Calculated properties

Pb8O5(AsO4)2 (C2/m) by r²SCAN shifted to the HSE06 gap => refractive index at long wavelengths 2.19, electronic permittivity 4.78, refractive index at 589 nm 2.28, birefringence at long wavelengths 0.034, birefringence at 589 nm 0.044, Abbe number 16
intermetallic Mn2RhIr (No. 139) by DFT-r2SCAN => nearest neighbours (Mn–Ir) 2.64 Å, nearest neighbours (Mn–Rh) 2.64 Å
intermetallic V9Mn2 (No. 12) by DFT-r2SCAN => interband ε2 (3 eV) 25, interband ε2 (5 eV) 9.7
strontium gold scandium selenide SrAuScSe3 (No. 12) by DFT-r2SCAN => formation energy -1.53 eV/atom
LaRhGa3 (Cmcm) by DFT-r2SCAN => elastic constant (C44) 54.7 GPa, elastic constant (C55) 69.1 GPa, elastic constant (C66) 46.3 GPa
zirconium zinc sulfide Zr4Zn2S (No. 12) by DFT-r2SCAN => resistivity times mean free path along worst axis 20.2 ×10⁻¹⁶ Ω m²
Ba4PtGa4 (P42/nmc) by DFT-r2SCAN => net magnetic moment 0.00 μB/atom
intermetallic YMg4Cu2 (No. 65) by DFT-r2SCAN => permittivity at 633 nm (ε1) -12, permittivity at 633 nm (ε2) 14